MoW2N3 in #155
functional: GGA-PBE
formation energy: -0.2 eV per atom

MgZn5Te6 in #1, point defect Va_Zn^0 (site 2 of 5), 24-atom simulation cell
functional: GGA-PBEsol
average outward displacement of the defect's nearest neighbors: -0.184 angstrom
maximum atomic displacement in the host lattice: 0.229 angstrom